* Cs$_{2}$LiSbBr$_{6}$ (P4/mmm, No. 123): GGA-PBE (remark: doubtful: it includes the strain energy of another functional's geometry) formation enthalpy -1.36 eV per atom
* AgCu$_{7}$O$_{4}$ (C2/m, No. 12): PBE+D4 (remark: doubtful: it includes the strain energy of another functional's geometry) formation enthalpy -0.28 eV per atom
* Ca2NbSnO6 (I4/m): r²SCAN formation enthalpy -2.70 eV per atom
* Pb$_{2}$ZrHfO$_{6}$ (Pmm2, No. 25): LDA formation enthalpy -2.87 eV per atom
* ilmenite-type MgSiO$_{3}$: WC (remark: doubtful: it includes the strain energy of another functional's geometry) formation enthalpy -2.84 eV per atom; vs lab value: formation enthalpy = -1486.6 kJ/mol (ilmenite, 298.15 K)
* Zr10AlIn6Sn (P-31m): vdW-DF-cx formation enthalpy -0.36 eV per atom
* NbMoV$_{2}$S$_{8}$ (Pmmm, No. 47): GGA-PBE formation enthalpy -0.69 eV per atom
* LiSi$_{2}$ (I4/mcm, No. 140): r²SCAN formation enthalpy 0.42 eV per atom
* Sr$_{2}$HfSnO$_{6}$ (P4/m, No. 83): GGA-PBE formation enthalpy -2.81 eV per atom
* KBiHf$_{2}$Se$_{6}$ (P4/mmm, No. 123): r²SCAN (remark: doubtful: it includes the strain energy of another functional's geometry) formation enthalpy -0.97 eV per atom
* FeTi$_{2}$Te$_{3}$Se (Cm, No. 8): vdW-DF-C09 formation enthalpy -0.59 eV per atom
* SiO$_{2}$ (I4$_{1}$/amd, No. 141): LDA (remark: doubtful: it includes the strain energy of another functional's geometry) formation enthalpy -3.22 eV per atom; vs lab value: SiO2 (phase not stated): formation enthalpy = -3.147 eV/atom (298 K, crystalline)
* La$_{2}$TaNbO$_{8}$ (P2, No. 3): GGA-PBEsol formation enthalpy -3.30 eV per atom
* Pb3Zr2O7 (I4/mmm): r2SCAN+rVV10 formation enthalpy -2.43 eV per atom
* AgGa2 (P4/mmm): PET-OMat-S (machine-learned potential) formation enthalpy -0.01 eV per atom
* GdCu$_{9}$In$_{2}$ (P4/mbm, No. 127): PBE+U formation enthalpy -0.13 eV per atom
* WRuO4 (Cmmm): r²SCAN (remark: doubtful: it includes the strain energy of another functional's geometry) formation enthalpy -1.68 eV per atom
* GaAlN$_{2}$ (Cm, No. 8), Cm order with 50% unlike pairs: optB88-vdW (remark: doubtful: it includes the strain energy of another functional's geometry) formation enthalpy -1.13 eV per atom
* Y$_{2}$Ni$_{3}$PCl (R3m, No. 160): GGA-PBE formation enthalpy -0.63 eV per atom
* Y$_{3}$InN$_{4}$ (C2/m, No. 12): GGA-PBEsol (remark: doubtful: it includes the strain energy of another functional's geometry) formation enthalpy -1.34 eV per atom
* MgCd2Hg3Se6 (P3m1): r²SCAN formation enthalpy -0.61 eV per atom
* AgH2OCl (Cmcm): MACE-MPA-0+D3(BJ) (machine-learned potential) formation enthalpy -0.90 eV per atom
* Ni$_{7}$Ru (Fm-3m, No. 225): MACE-MPA-0 (machine-learned potential) formation enthalpy 0.08 eV per atom
* CaTiO$_{2}$Se (P4/mmm, No. 123): MACE-MPA-0 (machine-learned potential) formation enthalpy -2.37 eV per atom